First-principles data

MgInSn2 [Cmcm, no. 63] was studied in r²SCAN, where its principal EFG component Vzz at the Mg site equals -0.42 ×10²¹ V/m², its asymmetry parameter of the electric field gradient at Mg equals 0.14, its absolute value of the nuclear quadrupole coupling constant of magnesium equals 2.04 MHz, its highest Mg NQR frequency equals 0.610 MHz, its principal EFG component Vzz at the In site equals 2.84 ×10²¹ V/m² and its asymmetry parameter of the electric field gradient at In equals 0.71.
YAgSb2 [P4/nmm, no. 129] was studied in r²SCAN, where its ε2 at 0.5 eV excluding the intraband (Drude) term equals 28, its ε2 at 0.75 eV excluding the intraband (Drude) term equals 18, its ε2 at 1 eV excluding the intraband (Drude) term equals 13, its ε2 at 1.25 eV excluding the intraband (Drude) term equals 14, its ε2 at 1.5 eV excluding the intraband (Drude) term equals 17 and its ε2 at 2 eV excluding the intraband (Drude) term equals 16.